When a hafnium-on-gallium substitution (HfGa) in gallium phosphide (GaP) (charge -1, spin 1, about C3v symmetry, nucleus: P with 4 Ga at 2.35 to 2.36 Å, 5.98 Å from the atom with the most spin, mean of 6 alike) is calculated with PBEsol on HSE06 geometries, the local spin population from Voronoi analysis is 0.011 electrons.

We ran HSE06 on titanium at an interstitial site (Ti_i) in Ge (at the measured lattice, charge +2, spin 1, about C3v symmetry, nucleus: Ge with 4 Ge at 2.45 to 2.57 Å and 1 Ti at 2.83 Å, 2.83 Å from the atom with the most spin, mean of 3 alike) and found that its local spin population from Voronoi analysis is 0.032 electrons, its integrated s spin density inside the atomic PAW sphere is -0.001 electrons, its p contribution to the site's PAW-sphere spin magnetisation is 0.004 electrons and its d contribution to the site's PAW-sphere spin magnetisation is 0.002 electrons.

We ran HSE06 on a mercury-on-silicon substitution (HgSi) in 4H-SiC (4H polytype, charge +1, spin 3/2, on the hexagonal site of Si, about C3v symmetry, nucleus: Hg with 4 C at 2.18 to 2.19 Å, part of the defect, 2.18 Å from the atom with the most spin) and found that its local spin population from Voronoi analysis is 0.300 electrons, its integrated s spin density inside the atomic PAW sphere is -0.038 electrons, its p contribution to the site's PAW-sphere spin magnetisation is 0.238 electrons and its d contribution to the site's PAW-sphere spin magnetisation is 0.112 electrons.

When a defect pair of selenium on a lattice site and nickel at an interstitial site (Se_Si–Ni_i) in Si (charge +1, spin 1/2, about Cs symmetry, nucleus: Si with 4 Si at 2.35 to 2.36 Å, 7.89 Å from the atom with the most spin, mean of 2 alike) is calculated with PBEsol on HSE06 geometries (remark: probably depends on the cell's size), the local spin population from Voronoi analysis is 0.010 electrons.